First-principles data

Cr + Nb system (two neutral atoms in free space), state: lowest found, energy reference: free atoms
functional: scalar-relativistic ωB97M-V
remark: not checked against measurements
interaction energy at a separation of 0.25 Å: 10106.9 eV
interaction energy at a separation of 0.3 Å: 6711.1 eV
interaction energy at a separation of 0.35 Å: 4465.3 eV
interaction energy at a separation of 0.4 Å: 3098.1 eV
interaction energy at a separation of 0.45 Å: 2225.1 eV
interaction energy at a separation of 0.5 Å: 1630.6 eV

reaction Al(CH3CH(CH2)CH3)Cl2* → AlCl2* + CH3CH(CH2)CH3* on Al/Rh-terminated RhAl(110)
functional: rev-vdW-DF2
remark: an earlier saddle may be higher
Al-C bond length in the transition state (breaking bond): 3.11 Å
ν_imag of the transition state (magnitude, slab frozen): 10 cm^-1
net Bader charge of the adsorbate at the transition state: 0.25 e
ZPE correction to E_a,fwd: -0.03 eV

AlMe2(OiPr) adsorbed on bare monoclinic ZrO2(-111), coverage 0.75 per nm², intact
functional: r2SCAN+rVV10
adsorbate net charge from Bader analysis: 0.12 e
vacuum level shift upon adsorption: -0.37 eV

SiF2(CH3)2* → SiF(CH3)2* + F* on Ru(0001)
functional: harmonic transition-state theory on rev-vdW-DF2
remark: this method missed its lab check on barriers; DFT didn't follow the whole path
log10 k_f(200 °C) in s⁻¹: 4.0
log10 k_f(300 °C) in s⁻¹: 5.4
log10 k_f(400 °C) in s⁻¹: 6.4
log10 of the site-normalized backward rate constant in s⁻¹ at unit coverages, 300 °C: 8.9
log10 of the fraction of gas-phase collisions with the surface that lead to reaction at 300 °C: -7.2